Si(110):H (1 H per top Si), etch step (*Si)(*SiH)2Si(OH) + H2O(g) + NH3(g) → (*SiH)2Si(OH)2 + *SiH + NH3(g) (H2O breaking the Si-Si back bond, with NH3 as the proton's relay), 1.25 nm² surface cell
functional: r²SCAN+rVV10
zero-point vibrational energy (ZPVE) correction to the coadsorption energy of the two unreacted molecules: 0.17 eV
change in zero-point energy from isolated reactants to isolated products: -0.01 eV

amorphous Si3N4 surface terminated with 4.3 NH2 and 4.3 NH per nm², etch step (*N)2(*NH)SiF + HF(g) + HF(g) → (*N)2SiF2 + *NH2 + HF(g) (HF breaking the Si-N back bond (to *NH), with a second HF as the proton's relay), cleavage of the 1.70 Å bond of the Si initially coordinated by F at 1.61 Å and N at 1.70, 1.78 and 1.82 Å, cell area 1.16 nm²
functional: r²SCAN+rVV10
remark: a proton is already shared or passed in the adsorbed state; one patch of a glass that a learned potential made; one site of one small amorphous model; the surface is metastable, as it has a lower form
zero-point vibrational energy (ZPVE) correction to the coadsorption energy of the two unreacted molecules: 0.17 eV